Simulation summary

crystal  space group  theory  formation energy [eV/atom]
TmNi2Ge2  I4/mmm  DFT-r2SCAN  -0.7
Hf<sub>4</sub>C<sub>3</sub>N  No. 166  DFT-r2SCAN  -1.3
Ga<sub>2</sub>BeO<sub>4</sub>  No. 62  DFT-r2SCAN  -2.3
Ga<sub>2</sub>MgLuSrSe<sub>6</sub>F  No. 149  r²SCAN+rVV10  -1.6
Rb3W2O8  C2/m  DFT-HSE06  -2.0
Ga5AlSb5As  P3m1  r²SCAN+rVV10  -0.2
Zr<sub>2</sub>ScLi<sub>6</sub>N<sub>5</sub>  No. 8  r²SCANh  -1.2
Be3CrO6  P-421m  r²SCAN+rVV10  -2.4
Mg<sub>4</sub>As<sub>2</sub>O  No. 139  r²SCAN+rVV10  -1.4
Y2Co2BeSi  C2/m  DFT-r2SCAN  -0.3
GdKN<sub>2</sub>H<sub>2</sub>  No. 166  DFT-HSE06  -0.7
Pt<sub>2</sub>Ti<sub>3</sub>C<sub>2</sub>  No. 166  revTPSS  -0.8
SnCd<sub>7</sub>P<sub>16</sub>  No. 1  r²SCANh  -0.2
InZnMgCuTe<sub>4</sub>  No. 82  r²SCAN+rVV10  -0.5
Be<sub>12</sub>Zn<sub>4</sub>PoSe<sub>15</sub>  No. 160  r²SCANh  -0.9
CsRbSn2I4Br2  P21  r²SCAN+rVV10  -1.1
Hf<sub>2</sub>CdCaO<sub>6</sub>  No. 146  DFT-r2SCAN  -3.2
ordered Cd<sub>0.25</sub>Zn<sub>0.75</sub>O  No. 4  r²SCAN+rVV10  -1.5
SnIrRuMn  No. 131  DFT-r2SCAN  -0.3
MgSi7P2  I-4m2  DFT-r2SCAN  -0.2
Nb24As17S10  Cm  DFT-r2SCAN  -0.9
Co<sub>4</sub>B<sub>6</sub>O<sub>13</sub>  No. 217  r²SCAN+U  -2.2
Ti2IrGa2  I4/mmm  DFT-r2SCAN  -0.5
MnZnTeO<sub>6</sub>  No. 150  r²SCAN+U  -1.5
AlCoY  No. 62  DFT-PBEsol  -0.5
W<sub>2</sub>GdTlO<sub>8</sub>  No. 82  DFT-r2SCAN  -2.5
IrCaO<sub>3</sub>  No. 14  DFT-r2SCAN  -1.8
tetragonal NaCuCdGeS4  I-4, tetragonal  HSE06+D3  -0.7
EuMg<sub>3</sub>B<sub>8</sub>F<sub>32</sub>  No. 2  r²SCAN+rVV10  -3.3
FeMn<sub>2</sub>N<sub>3</sub>  No. 15  DFT-r2SCAN  -0.4
LaTh3CN3  Pm-3m  HSEsol  -1.4
TiRu<sub>2</sub>Sb  No. 139  r²SCAN-L  -0.4